Simulation summary

When the reaction Al(CH3)2I* → Al(CH3)I* + CH3* on Mo(321) is calculated with optB88-vdW//rev-vdW-DF2 (remark: the same calculation in rev-vdW-DF2 missed its lab check; the saddle is mainly another motion than the bond's breaking; a reactant or product has no intact minimum; further bonds break past the saddle), the activation barrier from the adsorbed reactant is 0.01 eV and the energy of the transition state relative to the gas-phase reactant is -3.01 eV.
When the reaction SiClI3* → SiI3* + Cl* on Si-terminated NbSi2(10-12) is calculated with r2SCAN+rVV10//rev-vdW-DF2 (remark: the same calculation in rev-vdW-DF2 missed its lab check; the path may rise further; only an estimate, as no saddle converged), the activation barrier from the adsorbed reactant is 0.17 eV and the energy of the transition state relative to the gas-phase reactant is -0.64 eV.